Calculated properties

## layered α-AlLiO$_{2}$
HSE06 results
calculated band gap: 8.45 eV

## NiNb2Se6 (P-3m1)
r2SCAN+rVV10 results
density: 6.32 g/cm³
energy above competing phases: 20 meV/atom
cohesive energy: 4.63 eV/atom
states at Fermi level: 0.47 per eV per atom

## 3.3-micron 4H-BN layer with 7E15/cm³ doping
Quantum ESPRESSO (PBE) results
remark: an upper limit
log10 of the tunnelling current at breakdown: -20 A/cm²

## 4H-SiC, doped with 10^17.5 cm⁻³ Al and 10^17.2 cm⁻³ Sn, grown at 1880 °C with anion share 0.5 and 10^−1 bar of hydrogen
Our DFT code (r2SCAN) results
remark: hydrogen from H2 or its compound with the anion, whichever gives it the lower chemical potential
log10 of the holes per cm³: 17.09
log10 of the compensating charge per cm³: 13.13
log10 of the solubility per cm³: 20.28
supersaturation: 0.418 eV

## VTlO$_{3}$ (Pbcm, orthorhombic)
r2SCAN results
net magnetic moment: 0.00 μB per atom

## (111)-oriented OsLu$_{2}$Li surface (Fm-3m, cubic), another termination
r2SCAN results
surface energy: 1.28 J/m²

## ZnPb$_{3}$Ge$_{5}$O$_{14}$ (P321, trigonal)
r2SCAN results
calculated band gap: 3.05 eV

## tetragonal KBiF4 (#141)
r2SCAN results
density: 5.51 g/cm³
energy above competing phases: 29 meV/atom

## Si(001) surface with 3 added F (configuration 951291)
Our DFT code (PBEsol) results
energy from the start: -1.39 eV

## TmCaBC$_{2}$ (I4mm, tetragonal)
r2SCAN results
remark: 4f moments left out
net magnetic moment: 0.00 μB per atom

## Y3Ni3Al3H (P-6)
r2SCAN results
volume: 16.5 Å³ per atom

## Pt$_{5}$Si$_{2}$ (I4/mcm, tetragonal)
r2SCAN results
density: 16.61 g/cm³
cohesive energy: 5.98 eV/atom
states at Fermi level: 0.09 per eV per atom